monoclinic Sc₂O₂IBr (#12) by vdW-DF2 (remark: doubtful: the cell and its end members may not have kept one structure) → mixing energy relative to ScOI and ScOBr in the C2/m structure 10.81 meV atom⁻¹